With GGA-PBEsol, we obtain for the close-packed B-type step (triangular microfacet) on the (111) surface of Cu (Fm-3m, #225) (unreconstructed, monatomic step, from vicinal (553), terrace width 9.5 Å) (remark: the same calculation in r2SCAN+rVV10 missed its lab check) an E_step per period along the step of 301 meV and a formation energy per unit length of step edge of 119.2 meV/Å.
Calculations on the step along [011] on the Al-ended (100) surface of NiAl (Pm-3m) (unreconstructed, one layer high, from the vicinal (5 -1 1) surface with terraces 10.1 Å wide, second lowest-energy edge termination in PBEsol at midway chemical potentials, whose least coordinated atom is Al with 6 neighbours, stoichiometric) with LDA on rescaled PBEsol geometries (remark: the same calculation in r2SCAN+rVV10 missed its lab check) yield an E_step per period along the step of 402 meV and a formation energy per unit length of step edge of 100.2 meV/Å.